tetragonal ordered In0.5Ga0.25Al0.25N (I-4), +3% biaxial strain parallel to (001), zero out-of-plane strain / GFN1-xTB (tight binding) / strain energy per atom: 14.77 meV atom⁻¹ / average in-plane stress (σxx + σyy)/2 (tensile > 0): 5.076 GPa
orthorhombic GeSi2 (Imm2), under 0.5 GPa pressure / r²SCAN / lowest optical-branch frequency at the BZ center (negative for an imaginary mode): 108.9 cm⁻¹
trigonal GaB2N2P (P3m1) / GW (G0W0@PBEsol) / calculated direct gap Eg,dir: 1.818 eV
cubic AgCu2Sn (F-43m) / LDA / volume per atom: 15.0 A^3/atom
WS2 (P21/c), -2% uniaxial strain along [001] / PBEsol / mean transverse normal strain: 0.262 %
cubic GaBSF4 (F-43m) / PBEsol (remark: doubtful) / density of states within about 0.2 eV of the Fermi energy: 0.165 states/eV per atom
cubic ordered Mg2Ge0.5Si0.5O4 (F-43m) / MACE-MPA-0+D3(BJ) (machine-learned potential) / isotropic aggregate VP: 8.845 km/s / S-wave velocity of the polycrystalline material: 5.205 km/s / Debye temperature from elastic constants: 799.5 K
ZB InP, +3% biaxial strain parallel to (001), zero out-of-plane strain / PBEsol / avg. NN distance rNN: 2.593 Å / d_min(P–first shell): 2.593 Å / largest P–ligand distance in the first coordination shell: 2.593 Å
orthorhombic TaWCN (Pmm2), under uniaxial strain of +3% in the [001] direction / rev-vdW-DF2 / volume per atom: 10.8 A^3/atom
Zn3SSeTe (P3m1), +0.75% biaxial strain in the (0001) plane / PBE / strain component in the direction normal to (0001): -0.438 %
In2AlBAs4 (Cm) / PET-OMAD-S (machine-learned potential) / K0: 67 GPa
orthorhombic NbV3O8 (Immm) / LAK / density of states within about 0.4 eV of the Fermi energy: 0.349 states/eV per atom / spin polarization P close to the Fermi level: 99.89 % / maximum atom-resolved spin moment: 1.410 μ_B
PtAu (Fd-3m) / RPBE / volume per atom: 17.2 A^3/atom
orthorhombic GdScO3 (Pnma), (001) plane strained biaxially by -1% / SevenNet-0 (machine-learned potential) / strain energy per atom: 2.164 meV atom⁻¹ / average in-plane stress (σxx + σyy)/2 (tensile > 0): -2.730 GPa
monoclinic ordered SnSe0.75S1.25 (Cm) / PBE+D3(BJ) / unit-cell parameter a: 12.92 Å / unit cell dimension b: 7.466 Å / lattice parameter c: 5.901 Å / mass per unit volume: 5.089 g/cm^3 / avg. NN distance rNN: 2.623 Å / conventional unit cell angle β: 90.35 degrees
monoclinic SnWSe4 (P2/m), under 2 GPa pressure / rev-vdW-DF2 / density of states within about 0.2 eV of the Fermi energy: 0.400 states/eV per atom